First-principles data

Compound, Space group, Functional, Energy of mixing from LaSe2 and LaS2 in the Immm structure [meV/atom]
monoclinic LaSeS, No. 8, DFT (r2SCAN), 16.29